At the rev-vdW-DF2//r2SCAN+rVV10 level, the etch step (*O)2Si(CH3)2 + HF(g) + H2O(g) → (*O)SiF(CH3)2 + *OH + H2O(g) (HF breaking the Si-O back bond, with H2O as the proton's relay) on amorphous SiO2 with a surface Si-CH3 density of 4.1 nm⁻² (cleavage of the 1.65 Å bond of the Si initially coordinated by O at 1.64 and 1.65 Å and C at 1.84 and 1.85 Å, cell area 1.45 nm²) (remark: not checked against measurements; a lower adsorbed state, with the proton already passed, may exist; one patch of a glass that a learned potential made; one site of one small amorphous model) shows a co-adsorption energy of the two reactant molecules (negative if bound) of -1.07 eV.

At the DFT-PBEsol level, the Σ89 (850)[001] symmetric tilt grain boundary in fcc Cu (remark: not checked against measurements) shows a work of separation (W_sep) of 3.08 J m-2.

At the DFT-r2SCAN level, an O atom (bonded to 2 In and 1 Ga at 1.95 to 2.27 Å) in amorphous 2:2:1 indium-gallium-zinc oxide (melt-quench model no. 7, without defects) (remark: such values missed their lab check; a learned potential made the glass) shows a C_Q(¹⁷O) of 3.37 MHz and a quadrupolar asymmetry of 0.45.

According to ωB97X-D3(BJ), gaseous WF3Cl2 (name: dichlorotrifluorotungsten) has a W partial atomic charge (Hirshfeld) of 0.77 e, a lowest net atomic charge on F from Hirshfeld population analysis of -0.23 e, a Hirshfeld charge of the most positive fluorine atom of -0.15 e, a lowest net atomic charge on Cl from Hirshfeld population analysis of -0.18 e, a Hirshfeld charge of the most positive chlorine atom of -0.06 e and an integrated spin density on the W atom (Hirshfeld partitioning) of 0.74.

According to RPBE//rev-vdW-DF2, HCOOH* → HCO* + OH* on Mo(110) precovered with 8.9 Cl atoms/nm² (simulation cell of 1.12 nm² in the surface plane) (remark: the layer rearranges into a higher form than its reference, and a lower one may exist) has an activation energy from the adsorbed reactant of 2.21 eV, a reverse activation barrier from the separately adsorbed products of 1.45 eV and a saddle-point energy with respect to the gaseous reactant of 2.29 eV.

According to r2SCAN+rVV10, the reaction [CH3O3S]* + HfCl4 → Cl* + [CH3O3S]HfCl3* at a full inhibitor layer of methanesulfonic acid (bound by MeSO3H → CH3SO3* + ½ H2; 6.1 per nm²), less one molecule per cell, on clean tungsten (110) surface (lateral cell area: 1.48 nm²) (remark: an unconfirmed saddle) has a length of the reacting Hf–O bond in the transition-state structure of 3.74 Å, a length of the reacting Hf–Cl bond in the transition-state structure of 3.14 Å and a length of the reacting Cl–W bond in the transition-state structure of 2.94 Å.

At the r2SCAN on HSE06 geometries level, the N_O-Zn_i associate in wurtzite zinc(II) oxide (charge +2, spin 1/2, about C1 symmetry, nucleus: Zn with 3 O at 1.85 to 2.20 Å, 1 N at 1.97 Å and 2 Zn at 2.48 to 2.67 Å, 1.97 Å from the atom with the most spin) (remark: the sign means little, as η is near 1) shows a zinc-67 nuclear quadrupole coupling constant (NQCC) of 36.8 MHz.

At the r2SCAN ΔSCF level, Se_Si in zinc-blende Si0.5Ge0.5 (F-43m, cubic) (an ordered alloy, charge +2, atom: Se with 4 Ge at 2.58 to 2.59 Å, part of the defect) (remark: such values missed their lab check, which had only other elements; one k-point can split like atoms by about 0.3 eV) shows an initial-state contribution to the Se 3d core-level shift relative to substitutional Se on the Si site in charge state 0 of 1.22 eV.

According to harmonic transition-state theory on optB88-vdW//rev-vdW-DF2, the reaction OH* → H* + O* on Ir(111) precovered with 9.7 O per nm² (1.03 nm² cell) (remark: the same calculation in rev-vdW-DF2 missed its lab check on clean surfaces' barriers; the layer rearranges into a higher form than its reference, and a lower one may exist; the barrier may be too high, as the path starts above the reactants' lowest state; the search may have missed a lower arrangement of the layer) has a log10 kf(200 °C) in s⁻¹ of -5.1, a log10 kf(300 °C) in s⁻¹ of -2.1, a log10 kf(400 °C) in s⁻¹ of 0.0 and a log₁₀(k_−1/s⁻¹), reverse step, per site with θ = 1 for each reacting adsorbate, T = 300 °C of 6.4.

According to r2SCAN+rVV10//rev-vdW-DF2, the reaction Ni(Cp)* → Ni(cyclo[CCHCHCHCH])* + H* on Al/Ni-terminated NiAl(110) precovered with 1.8 Ni(Cp) per nm² (1.64 nm² cell) (remark: the same calculation in rev-vdW-DF2 missed its lab check on clean surfaces' barriers) has an activation energy from the adsorbed reactant of 1.81 eV and a reverse activation barrier from the separately adsorbed products of 1.09 eV.

According to r2SCAN-D4//ωB97X-D3(BJ), the gas-phase dissociative ionization e⁻ + AsCl2(SMe) → AsCl(SMe)⁺ + Cl + 2 e⁻ (remark: not checked against measurements) has a thermochemical threshold at 0 K of 10.76 eV.

According to LAK on r2SCAN geometries, an In atom (bonded to 5 O; 3.98 Å from the defect) at interstitial H (charge -1; as H on metal; nearest metals In at 1.9 Å, In at 1.9 Å, Zn at 2.8 Å, Zn at 2.9 Å and In at 3.1 Å) in amorphous indium-zinc oxide (5:1 In:Zn) (remark: such values missed their lab check, which had only other elements; a learned potential made the glass; usually not the lowest form at this charge; includes a lasting rearrangement of the glass) has a ¹¹⁵In quadrupolar coupling constant C_Q of 186 MHz.

At the RPBE//rev-vdW-DF2 level, the HN(CH3)2 adsorbate on the mixed molybdenum/nitrogen termination of beta-Mo2N(001) (remark: the same calculation in rev-vdW-DF2 missed its lab check on binding energies) shows a ΔG of adsorption at 200 °C and a pressure of 10 Pa, harmonic adsorbate model of 0.77 eV, a ΔG of adsorption at 300 °C and a pressure of 10 Pa, harmonic adsorbate model of 1.03 eV and a ΔG of adsorption at 400 °C and a pressure of 10 Pa, harmonic adsorbate model of 1.28 eV.

According to r2SCAN+rVV10, a shorted capacitor of tetragonal (P4mm) PbTiO3 (001) between Pd(001) electrodes (17 cation planes thick, ending in TiO2, fcc Pd strained to fit the film, abrupt single-domain model) (remark: not checked against measurements) has an electrode ε2 (lower principal value, matched to film, tensile +) of -0.5 % and a higher principal misfit strain in the electrode fitted to the film (+ tensile, − compressive) of -0.5 %.

At the DFT-r2SCAN level, an O atom (bonded to 2 Ga and 2 Zn; 3.80 Å from the defect) at an O vacancy (charge 0; the missing O was bonded to 1 In, 2 Ga and 1 Zn; nearest metals Ga at 1.5 Å, Ga at 1.7 Å, Zn at 2.2 Å, In at 2.4 Å and Ga at 3.5 Å) in InGaZnO4 in the amorphous state (remark: such values missed their lab check; a learned potential made the glass) shows a C_Q(¹⁷O) of -3.18 MHz and a quadrupolar asymmetry of 0.83.

At the rev-vdW-DF2 level, the Pd_Mo defect 5.0 Å beneath the Si-terminated surface of tetragonal MoSi2(112) shows a vertical offset of Pd above the highest atoms of the clean substrate of -5.02 Å, a deviation of the palladium atom from the regular lattice position of 0.02 Å, a shortest Pd–Si distance of 2.62 Å, a shortest Pd–Mo distance of 3.19 Å, a QTAIM charge of Pd of -0.62 e and a maximum host-atom displacement of 0.18 Å.

At the transition-state theory on ωB97M(2)//PBE0-D3(BJ) with Lindemann falloff level, the gas-phase reaction Al(iPr-amd)(CH3)2 → Al(CH3CH(CH2)NC(CH3)NCH(CH3)CH3)(CH3) + CH4 (iPr-amd: N,N'-diisopropylacetamidinate) (remark: the same calculation in ωB97M-V missed its lab check on main-group rates) shows a log10 of the rate constant in s⁻¹ at 300 °C in 100 Pa of N2 of -14.0.

At the scalar-relativistic MP2 level, the Na–Ti pair (neutral atoms, isolated) (lowest electronic state found, relative to the separated-atom limit) (remark: not checked against measurements) shows an interatomic potential at 0.9 Å of 86.67 eV, an interatomic potential at 1 Å of 59.63 eV, an interatomic potential at 1.1 Å of 40.01 eV, an interatomic potential at 1.2 Å of 26.68 eV, an interatomic potential at 1.3 Å of 17.73 eV and an interatomic potential at 1.4 Å of 11.88 eV.

At the scalar-relativistic r2SCAN level, the Ca–Tl pair (neutral atoms, isolated) (pair potential normalized to the Coulomb repulsion of the bare nuclei, lowest electronic state obtained) (remark: not checked against measurements; lacks spin-orbit coupling, which matters here) shows a φ(r = 1.6 Å) of 0.00132, a φ(r = 1.8 Å) of 0.000720, a φ(r = 2 Å) of 0.000369, a φ(r = 2.2 Å) of 0.000159, a φ(r = 2.4 Å) of 3.81e-05 and a φ(r = 2.6 Å) of -2.52e-05.

According to DFT-HSE06, interstitial Fe in BN (F-43m) (remark: a lower state may be missing; this method missed its lab check on levels) has an emission FWHM at 300 K for electron capture in charge state +2 of 0.70 eV.

According to DFT-PBEsol, La-substituted rutile TiO2 with interstitial hydrogen (8-f.u. supercell, 2 La_Ti, 2 H_i) (stress-free P1 cell, most stable atomic arrangement found, axes from the ideal rutile unit cell (a ≤ b)) (remark: not checked against measurements; the rutile cell is probably only metastable; the rutile cell is partly reconstructed; functionals disagree on whether it's polar; the cell is polar, so this may be a frozen ferroelectric's response; undoped rutile TiO2 comes out much too soft; includes local shifts around the defects) has a point-charge polarization with formal ionic charges of 11.3 μC cm⁻².

According to PBE0-D3(BJ)//ωB97X-D3(BJ), the gas-phase dissociative ionization e⁻ + n-C3F7 → C2F4 + CF3⁺ + 2 e⁻ (parent molecule: heptafluoropropyl radical) (remark: not checked against measurements) has a thermochemical threshold at 0 K of 10.80 eV.

According to HSE06-D3(BJ)//r2SCAN+rVV10, the reaction O-H* + HfCp(NMe2)3 → O-Hf(C5H5)(NMe2)2* + HNMe2 (HfCp(NMe2)3 = (cyclopentadienyl)tris(dimethylamido)hafnium) at a full inhibitor layer of pyrrole (bound by pyrrole + OH* → C4H4N* + H2O; 3.3 per nm²), less one molecule per cell, on amorphous HfO2 surface with an OH density of 6.7 nm⁻² (lateral cell area: 1.19 nm²) (remark: not checked against measurements; a spectator ligand has slipped on or left its metal; one patch of a glass that a learned potential made) has a reaction energy before product desorption, relative to the separated reactants of -0.59 eV.

According to DFT-r2SCAN, O-site F in amorphous Ga-Zn mixed oxide ([Ga]:[Zn] = 1:5) (Fermi level at the conduction band edge, reference states ½F2 and ½O2, oxygen site with original nearest neighbors Ga (1.87 Å) and Zn (2.02, 2.03, 2.12 Å)) (remark: a learned potential made the glass; not checked against measurements; one site in one model; the ion has left its site, so it's more like an interstitial near a neutral vacancy) has an E^f (q = -1) of 0.51 eV.